1. GaSc₂N₃ (Immm): GGA-PBEsol computed bandgap 0.79 eV
2. PdSe (P63/mmc): HSE03 computed bandgap 0.00 eV [observed: PdSe (P42/m): band gap = 0.2 eV (thermal gap)]
3. Ru2Al3 (I4/mmm), on the lattice of W2Al3: PBE+SOC computed bandgap 0.00 eV
4. B₂PSb (R3m), biaxially strained by +2% in the (0001) plane: GGA-PBEsol computed bandgap 0.43 eV